DFT results

| Crystal | Symmetry | System | Method | Remark | Result |
|---|---|---|---|---|---|
| AuAl2 | Fm-3m | N migration by the interstitial mechanism | RPBE + harmonic transition-state theory on rescaled r²SCAN geometries and vibrations | not checked against measurements | log₁₀ D (D in m²/s) at 100 °C -11.4; log₁₀ D (D in m²/s) at 400 °C -9.5; log₁₀ D (D in m²/s) at 800 °C -8.6; Arrhenius activation energy E_a of diffusion at 400 °C 0.32 eV; base-10 logarithm of the Arrhenius prefactor for diffusion in m²/s at 400 °C -7.1 |
| gas-phase ion-pair formation e⁻ + AuCl(CNMe) → AuCl⁻ + CNMe⁺ + e⁻ | - | CNMe: methyl isocyanide | ωB97M-V//ωB97X-D3(BJ) | not checked against measurements | 0 K thermochemical threshold energy 12.09 eV |
| RhAl intermetallic | Pm-3m | random distribution of Cu on the Al sublattice, defect-to-lattice-site ratio 6.1:100, corresponding to 12% of the aluminum positions | PBEsol | - | typical nearest-neighbour Cu–Cu separation 3.35 Å; typical shortest Cu–Al distance for each Cu atom 2.92 Å; typical shortest Cu–Rh distance for each Cu atom 2.57 Å; typical nearest-neighbour Al–Al separation 2.96 Å; typical shortest Al–Rh distance for each Al atom 2.53 Å; typical nearest-neighbour Rh–Rh separation 2.94 Å |
| atomic Pt adsorbed on Pt(111) | - | - | optB88-vdW//rev-vdW-DF2 | the same calculation in rev-vdW-DF2 missed its lab check | formation energy referenced to solid Pt 1.11 eV |